DFT results

With r2SCAN+rVV10, we obtain for B8H6O15 (Pc, monoclinic) a magnetization M of 0.0 μB per atom. With DFT-PBEsol, we obtain for C3Fe2GaTi2 (P63/mmc, hexagonal) a volumetric mass density of 6.42 g cm⁻³, a ΔE vs. competing phases of -23 meV per atom and a density of states at the Fermi level of 0.46 per eV per atom. With r2SCAN+rVV10, we obtain for BaCdSe2 (Pnma) a magnetization M of 0.0 μB per atom. With r2SCAN+rVV10, we obtain for Be2MgTe5Zn2 (P1, triclinic) a magnetization M of 0.0 μB per atom.